| formula | symmetry | system | method | remark | result |
|---|---|---|---|---|---|
| AgAsGa2Se2 | I-4m2 | Ge_Ga, 1 in every 10 substituted | HSE06 hybrid DFT | doubtful: it includes the strain energy of another functional's geometry | substitution energy 1.83 eV |
| PtV2Te6 | C2/m | sheet, 2 layers | HISS | - | density of states within about 0.2 eV of the Fermi level 0.216 states/eV per atom; spin polarisation near the Fermi level 0.64 %; largest spin moment on one atom 2.001 μB |
| GeRh2Zn (1 1 0) surface | Fm-3m | slab thickness = 6.3 Å | DFT (PBEsol) | - | density of states within about 0.2 eV of the Fermi level 0.543 states/eV per atom |
| Ag2Al2Se3Te | C2 | Sb substituting for Te, 1 in 4 | B1WC | doubtful | theoretical widest gap near the Fermi level 0.977 eV |
| MnRh3Ti4 (1 1 0) surface | P4/mmm | slab thickness = 6.3 Å | DFT (PBEsol) | - | work function 4.42 eV |
| Co3V | Pm-3m | Nb_Co, dopant: Nb, 16.7% | DFT (PBEsol) | - | density of states within about 0.4 eV of the Fermi level 1.014 states/eV per atom |
| KPF6 | R-3 | (11-20) surface, 7.3 Å film | DFT (PBEsol) | - | electron affinity 1.84 eV |
| O8W2Zr | - | S_O (1-fold site) in a sheet, 1 in every 24 substituted | HSE06 hybrid DFT | doubtful | electron affinity 4.95 eV |
| Sr2ScAgTe4 | P2/m | - | DFT (PBEsol) | - | volume 30.4 Å³/atom |
| AlMo6Ti | C2/m | - | r²SCAN+rVV10 | - | density of states within about 0.4 eV of the Fermi level 0.691 states/eV per atom |
| BiC2GeHf4 | P-6m2 | Sb_Ge, 1 in every 4 substituted | DFT (PBEsol) | - | density of states within about 0.4 eV of the Fermi level 0.409 states/eV per atom |
| Ca2Pt3PdZn4 | C222 | - | DFT-LDA | - | density of states within about 0.4 eV of the Fermi level 0.300 states/eV per atom |
| Ta2V3Ni | R-3m | neutral Ni vacancy, 24-atom cell | r2SCAN meta-GGA | - | mean outward shift of the defect site's first shell of neighbours -0.110 Å; largest shift of a host atom 0.133 Å |
| AlB2-type B2Sc | - | K_Sc, 1 in every 8 substituted | vdW-DF3-opt1 | doubtful: it includes the strain energy of another functional's geometry | substitution energy 6.96 eV |
| Ba2CuO3 | Immm | Nb_Cu, 1 in every 5 substituted | r2SCAN meta-GGA | - | lattice constant a 3.817 Å; lattice constant b 4.231 Å; lattice constant c 13.08 Å; mean distance from the doped site to its 4 nearest neighbours 1.952 Å; change in volume per atom 3.441 % |
| ClCrCs2I5In | I4mm | - | DFT (PBEsol) | not the ground state | magnetic moment 0.30 μB/atom |
| As3Cd2KZn2 | R-3m | P_As (4-fold site), 1 in every 12 substituted | DFT (PBEsol) | - | substitution energy -0.04 eV |
| ordered CaS0.8Se0.2 (1 1 0) surface | C2/m | slab thickness = 7.6 Å | r2SCAN meta-GGA | - | theoretical smallest direct gap 2.564 eV |
| Bi2GaHf6 | P-62m | V_Bi⁰, simulation box of 27 atoms | r2SCAN meta-GGA | - | mean outward shift of the defect site's first shell of neighbours -0.068 Å; largest shift of a host atom 0.179 Å |
| Fe | R-3m | (0001) surface, 7.7 Å film | AM05 | - | magnetic moment 0.50 μB/atom |
| AgAu4Nb | P4/mmm | - | r²SCAN-L | - | density of states within about 0.2 eV of the Fermi level 0.500 states/eV per atom |
| USeO5 | P21/m | sheet, 2 layers | rVV10 | - | hole mass (harmonic mean over directions) 4.704 m_e |
| CGe8Sn | Cm | - | HSE06 hybrid DFT | - | theoretical band gap 0.00 eV |
| ordered Cd0.5Hg0.5Te (11-20) surface | P3m1 | slab thickness = 9.2 Å | HSE06 hybrid DFT | - | theoretical smallest direct gap 1.848 eV |